an O vacancy with added H near the interface of orthorhombic Hf0.5Zr0.5O2(100) on amorphous SiO2, 1.9 Å into the amorphous SiO2 from interface 1 | HISS (remark: one site in one model; shallow levels aren't counted; the passivant doesn't stay bonded at the defect; a nearby site is lower; a lower state of another sort isn't counted) | q_stable at EF = E_VBM of orthorhombic Hf0.5Zr0.5O2: 3 e | q_stable at EF = E_CBM of orthorhombic Hf0.5Zr0.5O2: -1 e